According to r2SCAN+SOC, Cs2SrH4 (I4/mmm) has a SOC-induced valence-band spin splitting of 0.00 meV, a valence-band spin-splitting constant of 0.00 eV Å, a conduction-electron spin splitting of 0.00 meV and a spin-splitting parameter α of the conduction band of 0.00 eV Å.